Task: estimate the r²SCAN result for Ce3Rh2 [R-3].
Answer: magnetic moment per atom 0.0 Bohr magnetons per atom